{"formula": "gas-phase reaction AlH(CH3)2 + HI → Al(CH3)2I + H2", "xc": "ωB97X-D3(BJ)", "Al-H distance (reacting bond in the first reactant) [Å]": 1.59, "Al-H Mayer bond order (reacting bond in the first reactant)": 0.94, "Hirshfeld charge on the Al in the first reactant [e]": 0.55, "H-I distance (reacting bond in the second reactant) [Å]": 1.61, "H-I Mayer bond order (reacting bond in the second reactant)": 0.99}
{"formula": "B at the symmetric (10-13)[1-210] tilt GB in Ru (hcp)", "case": "interstitial, 4.5 solute atoms per nm²", "xc": "r2SCAN + Landauer transport", "remark": "this method missed its lab check on pure metals' clean boundaries; may not be converged", "specific resistance added to the clean boundary's [fΩ m²]": 0.050, "specific resistance [fΩ m²]": 0.369, "mean electron reflection probability [%]": 39.3, "Landauer conductance per area [×10¹⁵ S/m²]": 1.066}